DFT results

Within HSE06, an N vacancy plus H close to the interface between Si3N4 and a polar face of Al0.25Ga0.75N (1.2 Å into the amorphous Si3N4 from interface 1, the metal face, (0001), of Al0.25Ga0.75N against Si3N4) (remark: one site in one model; a metastable level; this method missed its lab check) is found to have a transition level above valence band of Al0.25Ga0.75N (+1/0) of 2.05 eV.

Within HSE06, aluminum vacancy (V_Al) in the vicinity of the Al2O3/Al0.25Ga0.75N(0001) interface (4.1 Å into the Al0.25Ga0.75N from interface 2, the N face, (000-1), of Al0.25Ga0.75N against Al2O3, at a site bonded to 4 N) (remark: one site in one model; this method missed its lab check) is found to have a transition level above valence band of Al0.25Ga0.75N (0/-1) of 1.49 eV, a transition level below conduction band of Al0.25Ga0.75N (0/-1) of 2.22 eV, a transition level above valence band of amorphous Al2O3 (0/-1) of 2.53 eV, a transition level below conduction band of amorphous Al2O3 (0/-1) of 2.90 eV, a transition level above valence band of Al0.25Ga0.75N (-1/-2) of 1.99 eV and a transition level below conduction band of Al0.25Ga0.75N (-1/-2) of 1.72 eV.

Within HISS, interstitial oxygen near the interfaces of SiO2 with the two polar faces of Al0.25Ga0.75N (0.3 Å into the amorphous SiO2 from interface 2, the N face, (000-1), of Al0.25Ga0.75N against SiO2, bonded to 1 Ga + 1 O + 1 Si at charge +2, bonded to 1 Ga + 1 Si at charge -2) (remark: one site in one model; the defect moves or rebonds away from this site; the same calculation in HSE06 missed its lab check) is found to have a transition level above valence band of Al0.25Ga0.75N (+2/+1) of 0.05 eV and a transition level above valence band of Al0.25Ga0.75N (+1/0) of 0.27 eV.